Calculated properties

Within r²SCAN+DMFT at 600 K with J = 1.2 eV, paramagnetic, O3ScV (Pnma) (j: 1.2, double counting: following, bands: r2scan, kelvin: 600) is found to have a maximum persistent local magnetic moment along one axis in the paramagnetic state (DMFT) of 2.00 Bohr magnetons and a maximum root-mean-square z component of the instantaneous local moment in DMFT of 2.20 Bohr magnetons.